DFT results

formula  symmetry  method  result
Lu2PbS4  Pnma  r²SCAN+SOC  energy separation of the spin-split valence bands 0.00 meV; valence-band spin-splitting coefficient α 0.00 eV Å; CB spin splitting 0.00 meV; conduction-band spin-splitting constant α 0.00 eV Å
BaMnAlF7  C2/c  r²SCAN+U  elastic tensor component C46 -5.1 GPa